Computed values

[r2SCAN+D4] Rb2AsOF5 in I4mm, tetragonal: E_form = -2.6 eV atom⁻¹
[MACE-MPA-0 (machine-learned potential)] Hf2PdAg in Fm-3m: E_form = -0.3 eV atom⁻¹
[r2SCAN+rVV10] intermetallic LaIrRh in Imma, orthorhombic: E_form = -0.8 eV atom⁻¹
[PET-OMat-S (machine-learned potential)] In2AlAs2P in Cm, monoclinic: E_form = -0.3 eV atom⁻¹
[SevenNet-0 (machine-learned potential)] MgSiSe3 in R-3, rhombohedral: E_form = -0.6 eV atom⁻¹
[r2SCAN+SOC] Au2HgGeTe4 in I-42m, tetragonal: E_form = -0.1 eV atom⁻¹
[LDA] Hg3Zn3Se4Te2 in Cm, monoclinic (remark: doubtful: it includes the strain energy of another functional's geometry): E_form = -0.3 eV atom⁻¹
[LDA] titanium zirconium carbide Ti2ZrC3 in Immm, orthorhombic: E_form = -0.9 eV atom⁻¹
[MS2] lithium thallium gallium fluoride LiTl2GaF6 in P-3m1, trigonal (remark: doubtful: it includes the strain energy of another functional's geometry): E_form = -2.2 eV atom⁻¹
[PBEsol] ScTaO2 in R3m: E_form = -2.1 eV atom⁻¹
[r2SCAN] TiCuSiP in P4/nmm, tetragonal: E_form = -0.6 eV atom⁻¹
[HSE06] La6MoSe12 in R-3: E_form = -1.7 eV atom⁻¹
[HSE06] manganese zinc chloride MnZnCl2 in C2/m, monoclinic (remark: doubtful: it relaxed to a cell whose proportions differ from the given one's by over 8%): E_form = -1.0 eV atom⁻¹
[r2SCAN] intermetallic Ta5Nb in P4/mmm, tetragonal: E_form = 0.0 eV atom⁻¹
[r2SCAN+rVV10] MoWSe3Te in P3m1: E_form = -0.5 eV atom⁻¹
[r2SCAN-L] Mo2Cu in I4/mmm: E_form = 0.3 eV atom⁻¹
[HSE06] intermetallic CrRu2 in I4/mmm, tetragonal: E_form = 0.6 eV atom⁻¹
[r2SCAN] SnPb5C2 in I-4: E_form = 0.9 eV atom⁻¹
[r2SCAN+D3(BJ)-ATM+SOC] intermetallic Mg3Cu4Al in P4/mmm, tetragonal: E_form = -0.1 eV atom⁻¹
[PBEsol] La2Au3Zn in Pmm2: E_form = -0.7 eV atom⁻¹
[vdW-DF-cx] intermetallic Ag2CuAuGa8 in I4/mmm, tetragonal: E_form = -0.1 eV atom⁻¹
[r2SCAN] Ba2PdPtTe2 in Pc: E_form = -1.3 eV atom⁻¹
[r2SCAN] PbSiCSn in P3m1: E_form = 0.7 eV atom⁻¹
[vdW-DF3-opt1] W2Nb2Ge3Si5 in P4mm: E_form = -0.3 eV atom⁻¹